Simulation summary

Calculations on Rb3As2 (space group C2/c) with DFT-PBEsol yield a bulk modulus of 16 GPa.
Calculations on Sr6SiSn2 (space group #189) with PET-MAD-S 1.6 (machine-learned potential) yield a bulk modulus of 30 GPa.
With DFT-r2SCAN, we obtain for RbKH2I4 (space group I422) a bulk modulus of 10 GPa.
Calculations on Sr2MgS2I2 (space group #139) with DFT-PBEsol yield a bulk modulus of 39 GPa.
With PET-OMat-S+D3(BJ) (machine-learned potential), we obtain for Bi5SbS4Te5 (space group #156) a bulk modulus of 39 GPa.
Calculations on ScFe2Pt9 (space group P4/mmm) with DFT-PBEsol (remark: not the ground state) yield a bulk modulus of 247 GPa.
Calculations on BeAg2SiTe2Se2 (space group #5) with DFT-PBEsol yield a bulk modulus of 57 GPa.
With PET-OMat-S (machine-learned potential), we obtain for intermetallic TiTaMo4 (space group #65) a bulk modulus of 215 GPa.